Calculated properties

Within vdW-DF2, $\mathrm{As_{Se}}$ in rhombohedral Zn$_2$Hg$_2$SeTe$_3$ in R3m, No. 160 (1 of 4 replaced) is found to have a substitution energy of 1.14 eV.